amorphous In-Ga-Zn oxide (In:Ga:Zn = 1:1:2), In atom (bonded to 4 O; 3.56 Å from the defect) at interstitial H (charge +1; as a hydroxyl; nearest metals Zn at 2.3 Å, In at 2.5 Å, Zn at 2.6 Å, In at 2.7 Å and Zn at 3.2 Å) / HSE06 on r2SCAN geometries (remark: such values missed their lab check, which had only other elements; a learned potential made the glass) / quadrupole coupling C_Q of ¹¹⁵In -378 MHz